DFT results

Q: What does PBEsol give for barium copper phosphide (BaCuP) (P63/mmc, hexagonal)?
A: The density of states within about 0.4 eV of the Fermi level is 0.215 states/eV per atom.

Task: estimate the GW (G₀W₀@PBEsol) result for alpha-BeBr2.
Answer: theoretical band gap 7.6 eV

Q: What does PBEsol give for ZnGePAs (R3m, rhombohedral)?
A: The theoretical band gap is 0.0 eV.

Q: What does PBE+D4 give for a two-dimensional crystal of Sb2SeTe2 (R-3m, rhombohedral) (3-layer stack)?
A: The cleavage energy is 0.5 J/m².

Q: What does HSE06@PBE give for the (110) surface plane of zinc blende InP (F-43m, cubic) (12.5 Å thick film)?
A: The theoretical band gap is 1.8 eV.
Experiment gives bulk InP (sphalerite, F-43m) a band gap of 1.35 eV (at Γ).

Q: What does HSE06@PBE give for a thin (10-10)-oriented layer of lithium chloride (LiCl) (~14 Å thick)?
A: The electron affinity is 1.5 eV.

Q: What does r2SCAN+D3(BJ) give for a two-dimensional crystal of Hf2TiS3Se3 (Cm, monoclinic) (1 monolayer)?
A: The electron affinity is 5.4 eV.

Task: estimate the r²SCAN result for the Ga_Si defect (site 7 of 8) in SiGe (P21, monoclinic) (1-in-16 replacement).
Answer: substitution energy 0.3 eV